| Crystal | Symmetry | System | Method | Remark | Result |
|---|---|---|---|---|---|
| YGaS3 | #40 | interstitial Ga, defect formation energy minimized over growth conditions | r2SCAN+rVV10 with HSE06 band edges | further charges may be stable | formation energy with Fermi level in mid gap 0.50 eV |
| CaMg3(CO3)4 | R32 | interstitial O | r2SCAN with HSE06 band edges | further charges may be stable | transition level above valence band (0/-1) 2.37 eV; transition level below conduction band (0/-1) 4.67 eV; transition level above valence band (-1/-2) 3.25 eV; transition level below conduction band (-1/-2) 3.79 eV |